formula & system & theory & remark & result \\
\hline
interstitial H near the interface of SiO2 on Si(001) under 1.5% biaxial tension & 8.2 Å from interface 1 into the Si, q = +1: bonded to 2 Si, q = -1: bonded to 1 Si & HSE06 & one site in one model; shallow levels aren't counted & equilibrium charge state at E_F = E_VBM of Si 1 e; q at E_F = E_CBM of Si -1 e \\
[Ga(C3H4N2)(H2O)5]³⁺ + C3H4N2 ⇌ [Ga(C3H4N2)2(H2O)4]³⁺ + H2O in water & ligand, in any protonation state: imidazole & ωB97M-V/C-PCM//B3LYP-D4 with no outer waters & the same calculation in ωB97M-V/SMD missed its lab check & log10 of the complex formation constant at 25 °C 7.8 \\